DFT results

According to DFT-LDA, BN (P-6m2) has a heat of formation of -1.55 eV atom⁻¹. In the lab, BN (phase not stated) shows a formation enthalpy of -60.7 kcal/mol (powder, 298 K, combustion calorimetry).

According to HSE06@PBE, a neutral missing tin atom (V_Sn) in a sheet of SnGeS₄ (periodic cell with 24 atoms) has a theoretical width of the largest electronic gap close to EF of 2.257 eV and a theoretical ε(lowest unoccupied) − ε(highest occupied) of 2.257 eV.

According to PBE+D4, a two-dimensional crystal of SbGaSe₂Te (R3m) (1-layer slab) (remark: doubtful) has an ionization potential (IP) of 4.32 eV.

At the GGA-PBEsol level, ScTaC₂ (R3̄m) (remark: doubtful: it includes the strain energy of another functional's geometry) shows a heat of formation of -0.82 eV atom⁻¹.

At the PET-MAD-S 1.6 (machine-learned potential) level, the (001) surface of Pt2Mo-type VNi2 (Immm) (3.8 Å film) shows a surface formation energy of 2.91 J/m2.

According to DFT-LDA, substitutional arsenic on the sulfur site (As_S) (next to 1 Ti and 2 Zr) in ZrTiS₂Se₂ (Pm) (sublattice concentration 1/8) (remark: doubtful: it includes the strain energy of another functional's geometry) has a substitution energy of 2.30 eV.

According to MS2, a neutral missing bismuth atom (V_Bi) (4-fold site) in Bi₁₃O₂₀ (I23) (Bi-rich environment, 33 atoms per supercell) (remark: doubtful: it includes the strain energy of another functional's geometry) has a defect formation enthalpy ΔHf of 5.18 eV.

At the GGA-PBEsol level, the (11-20) surface of NbMoN2 (P-6m2) (5.8 Å film) shows a surface formation energy of 2.55 J/m2.

According to PW91, a neutral missing tin atom (V_Sn) (3-fold site) in Mg₂Sn₂As₃ (R3m) (periodic cell with 28 atoms) has a density of states N(E) averaged over approximately EF ± 0.4 eV of 0.343 states/eV per atom.

According to GGA-PBE, Cd₂SSe(112̄0) (R3̄m) (d_slab = 7.9 Å) has a surface formation energy of 0.42 J/m2.

At the revPBE level, B2 SiRu(110) (d_slab = 8.2 Å) shows an electron work function of 4.80 eV.

According to GGA-PBEsol, K₃RbNa₄Te₄ (P4̄3m) has a cell volume per atom of 39.1 Å^3/atom.

At the GGA-PBE level, Sr₅Sb₃O₁₂ (P1̄) shows a cell volume per atom of 14.8 Å^3/atom.

At the optB88-vdW level, La₂YScO₆(010) (Cm) (d_slab = 3.7 Å) shows an ionization potential (IP) of 4.57 eV.

According to PET-OMat-S (machine-learned potential), a two-dimensional crystal of In₄ICl₃ (remark: doubtful: the cell and its end members may not have kept one structure) has a mixing enthalpy ΔH_mix with respect to InI and InCl in the same 2D structure of 26.97 meV atom⁻¹.

According to rev-vdW-DF2, the (11-20) surface of PbSnSSe (R3m) (4.2 Å film) has an ionization potential (IP) of 4.86 eV.